DFT results

PBEsol run on wurtzite GaAs in P63mc, Bi_Ga defect, 1 in 18 finished: calculated E_gap (HOMO-LUMO) = 0.000 eV
PBEsol run on ringwoodite (Mg2SiO4), Be_Si defect, 1 in 4 finished: net spin magnetic moment per cell = 2 μ_B, largest local magnetic moment (spin contribution) = 0.315 μ_B
SevenNet-0 (machine-learned potential) run on Ba2UCu2S5 in C2/m, neutral V_S defect (site 3 of 3), 30-atom cell, from the pure elements finished: formation energy = 3.19 eV
MACE-MPA-0 (machine-learned potential) run on CaPd3Si2 in Imm2, Al substituting for Si (site 2 of 2), 1 in 12 finished: substitution energy E_sub = -0.49 eV
r2SCAN run on ScAlO3 perovskite in Pnma, Hf_Al defect, 1 in 8 finished: net spin magnetic moment per cell = 1 μ_B
r2SCAN run on Ta5WRu6 in Immm finished: E_f = -0.37 eV/atom
r2SCAN+SOC run on PdAuSn in I4mm finished: N(E) within ~0.2 eV of E_F = 0.358 states/eV per atom, Fermi velocity averaged over the Fermi surface = 9.248 10⁵ m/s
PET-MAD-S 1.6 (machine-learned potential) run on CaAl2S2Se2 in Cccm, neutral V_Se defect, 56-atom cell, from the pure elements finished: formation energy = 3.77 eV